Within HISS, Zn-on-Al substitutional defect near the amorphous Al$_{2}$O$_{3}$/amorphous InGaZn$_{4}$O$_{7}$ heterointerface (5.1 Å into the amorphous Al2O3 from interface 2, at a site bonded to 5 O) (remark: one site in one model; a metastable level in HSE06; the same calculation in HSE06 missed its lab check) is found to have a thermodynamic charge-state transition energy (0/-1) measured from the valence band top of amorphous InGaZn$_{4}$O$_{7}$ of 1.37 eV. Within HISS, Ga on Hf's site near the interface of amorphous HfO2 on amorphous InGaZn4O7 (1.2 Å into the amorphous HfO2 from interface 2, at a site bonded to 6 O) (remark: one site in one model; a metastable level in HSE06; not converged with the cell's size; the same calculation in HSE06 missed its lab check) is found to have a thermodynamic charge-state transition energy (0/-1) measured from the valence band top of amorphous InGaZn$_{4}$O$_{7}$ of 1.42 eV.